DFT results

crystal; space group; functional; result
Sc3Ni2Ir; #164; DFT-r2SCAN; net spin magnetic moment including spin–orbit interaction 0.16 μB per formula unit
TiFe4Pd; #216; DFT-r2SCAN; "dNN(Fe–Fe) 2.40 angstrom; nearest-neighbour bond length d(Fe–Pd) 2.82 angstrom; nearest-neighbour bond length d(Ti–Fe) 2.82 angstrom"